DFT results

formula & symmetry & case & functional & remark & direct NMP hole capture cross section, 450 K, charge state -1 [cm²] & Cp (300 K, direct multiphonon capture, defect charge q = -1 before capture) [cm³/s] & activation energy of the hole capture cross section near 300 K for charge state -1 [eV] \\
\hline
diamond cubic Si & Fd-3m & Au on Si's site next to Ge on Si's site, net spin 3 μB at charge 0 and 2 μB at charge -1, in a metastable form at charge -1 & HSE06 + one-dimensional multiphonon theory & the spin is unsure; the pair isn't bound at some charges; from an extrapolated curve; other routes probably dominate; such values missed their lab check badly, and real capture can be far faster & 1.3e-19 & 1.3e-14 & 0.35 \\